Within r²SCAN+D3(BJ), Sn3GeS4Se4 (P-3m1) is found to have a lattice constant a of 3.686 Å and a lattice constant c of 24.17 Å.